{"formula": "RhSi(111) on top of ZnO(0001)A", "xc": "r2SCAN+rVV10", "remark": "this method failed a lab check: work of separation", "work of separation [J m-2]": 3.41}